AgPd₃Ba₂Sb₄ (P-4m2), neutral native Ag interstitial, 30-atom host supercell, chemical potentials taken from the elemental phases by DFT-PBEsol => defect formation energy 1.4 eV
SrLaSi3 (Cmcm), neutral La-on-Sr antisite, 30-atom cell, from the pure elements by r²SCAN+SOC (remark: doubtful: it includes the strain energy of another functional's geometry) => defect formation energy -0.5 eV
PdRh₃Sr₂Ge₄ (P-4m2), neutral vacant Ge site (site 1 of 3), 30-atom host supercell, chemical potentials taken from the elemental phases by PET-OMAD-S (machine-learned potential) => defect formation energy 1.8 eV
Nb2WAlC2 (P63mc), neutral C vacancy (next to 6 Nb), 48-atom cell, from the pure elements by DFT-PBEsol (remark: doubtful) => defect formation energy 1.5 eV
NiPt₄Sr₂Ge₃ (P-4m2), neutral vacant Ge site (4-fold site), 30-atom host supercell, chemical potentials taken from the elemental phases by MACE-MPA-0 (machine-learned potential) => defect formation energy 1.6 eV
BiLi₂NaBr₆ (R3), neutral vacant Li site (site 2 of 2), 40-atom host supercell, chemical potentials taken from the elemental phases by DFT-r2SCAN => defect formation energy 4.2 eV
TiWB2 (Pmc21), neutral B interstitial, 32-atom cell, from the pure elements by r²SCAN+SOC => defect formation energy 3.9 eV
Ga4P2AsSb (Pm), neutral Ga vacancy (next to 3 P and 1 Sb), 32-atom cell, from the pure elements by r²SCAN+D4 (remark: doubtful: it includes the strain energy of another functional's geometry) => defect formation energy 3.1 eV
Al₂GaN₂As (P1), neutral vacant As site (site 1 of 2), 24-atom host supercell, chemical potentials taken from the elemental phases by DFT-r2SCAN => defect formation energy 1.6 eV
AlIn₃Sb₄ (Pm), neutral vacant Al site, 32-atom host supercell, chemical potentials taken from the elemental phases by MS1 (remark: doubtful: it includes the strain energy of another functional's geometry) => defect formation energy 2.7 eV
ZnK₂Cs₂Sb₂ (R-3m), neutral vacant Sb site, 28-atom host supercell, chemical potentials taken from the elemental phases by vdW-DF-C09 (remark: doubtful: it includes the strain energy of another functional's geometry) => defect formation energy 3.0 eV
InGaSb2 (Pm), neutral In vacancy (site 3 of 3), 24-atom cell, from the pure elements by r²SCAN+SOC (remark: doubtful) => defect formation energy 2.3 eV
In₆ZnY (P4/mmm), neutral Zn on the Y site, 32-atom host supercell, chemical potentials taken from the elemental phases by DFT-PBEsol => defect formation energy 2.3 eV
MgRh2Al (P4/mmm), neutral Rh-on-Mg antisite, 32-atom cell, from the pure elements by DFT-HSE06 (remark: doubtful: it includes the strain energy of another functional's geometry) => defect formation energy 2.0 eV
InAg₂ (P-6m2), neutral vacant In site (site 3 of 3), in the silver-rich limit, using a cell of 48 atoms by DFT-r2SCAN => defect formation energy 0.4 eV
Hf3Zr3Ti2N8 (Cm), neutral N vacancy (next to 2 Hf, 2 Ti and 2 Zr), 48-atom cell, from the pure elements by DFT-HSE06 (remark: doubtful: it includes the strain energy of another functional's geometry) => defect formation energy 3.2 eV
Pb7S6Se (R-3), neutral Pb vacancy (next to 6 S), 28-atom cell, from the pure elements by MS1 (remark: doubtful: it includes the strain energy of another functional's geometry) => defect formation energy 1.8 eV
La4Te7 (Cmm2), neutral Te vacancy (5-fold site), 33-atom cell, La-rich by DFT-HSE06 (remark: doubtful: it includes the strain energy of another functional's geometry) => defect formation energy 1.0 eV
Mn5FeGe3 (P63/mcm), neutral Ge vacancy, 36-atom cell, from the pure elements by DFT (LDA) (remark: doubtful: it includes the strain energy of another functional's geometry) => defect formation energy 2.0 eV
AuMoTi₂ (P4/mmm), neutral Ti on the Mo site, 32-atom host supercell, chemical potentials taken from the elemental phases by r²SCAN+rVV10 => defect formation energy 0.5 eV
Sn₃Ge₂Se₁₀ (P-1), neutral Ge on the Sn site (site 2 of 2), 30-atom host supercell, chemical potentials taken from the elemental phases by rVV10 => defect formation energy 0.8 eV
Al₃Ga₄ScN₈ (Cm), neutral vacant Ga site (site 4 of 4), 32-atom host supercell, chemical potentials taken from the elemental phases by DFT-PBEsol => defect formation energy 7.6 eV
KScSe2 (R-3m), neutral Se interstitial, 28-atom cell, from the pure elements by DFT-PBEsol => defect formation energy 1.7 eV
Mo₂WZrS₈ (P3m1), neutral vacant S site (site 8 of 8), 36-atom host supercell, chemical potentials taken from the elemental phases by r²SCAN+rVV10 => defect formation energy 2.7 eV
barium cuprate (P3₁21), neutral vacant O site, 36-atom host supercell, chemical potentials taken from the elemental phases by DFT-PBEsol => defect formation energy 1.9 eV
AlZn₄Ca₂Ge₃ (P-4m2), neutral vacant Ge site (4-fold site), 40-atom host supercell, chemical potentials taken from the elemental phases by vdW-DF-cx (remark: doubtful: it includes the strain energy of another functional's geometry) => defect formation energy 1.4 eV
Ga₄Zn₃PtSr₂ (P-4m2), neutral vacant Sr site, 30-atom host supercell, chemical potentials taken from the elemental phases by optB88-vdW (remark: doubtful: it includes the strain energy of another functional's geometry) => defect formation energy 3.1 eV
CdCsCl₂Br (P4/mmm), neutral vacant Cs site, 40-atom host supercell, chemical potentials taken from the elemental phases by r²SCAN+D3(BJ) (remark: doubtful: it includes the strain energy of another functional's geometry) => defect formation energy 6.1 eV
SnGe₁₀Si (Cm), neutral vacant Ge site (site 4 of 10), 36-atom host supercell, chemical potentials taken from the elemental phases by DFT-PBEsol (remark: doubtful) => defect formation energy 2.1 eV
Pd₆BaSb₄ (P-6m2), neutral Sb on the Pd site (11-fold site), 33-atom host supercell, chemical potentials taken from the elemental phases by DFT-PBEsol => defect formation energy 1.6 eV
Cd₃Pb₃S₅Se (P1), neutral S on the Pb site (site 1 of 3), 24-atom host supercell, chemical potentials taken from the elemental phases by DFT-HSE06 (remark: doubtful: it includes the strain energy of another functional's geometry) => defect formation energy 2.1 eV
Al₅Ga₂Ca₂ (P4/mmm), neutral Ga on the Al site (10-fold site), 36-atom host supercell, chemical potentials taken from the elemental phases by MS2 (remark: doubtful: it includes the strain energy of another functional's geometry) => defect formation energy -0.2 eV